Calculated properties

| Compound | Symmetry | Functional | Formation energy by a learned potential, on a structure that it relaxed and DFT didn't [eV per atom] | Energy above rivals by a learned potential, on a structure that it relaxed and DFT didn't [meV per atom] |
|---|---|---|---|---|
| As2 Cs1 Ga2 Si4 Zr8 | #65 | a learned potential, on a structure that the potential relaxed and DFT didn't | -0.924 | 10 |
| Bi1 Ca15 O32 Si7 Y1 | #6 | a learned potential, on a structure that the potential relaxed and DFT didn't | -3.331 | 42 |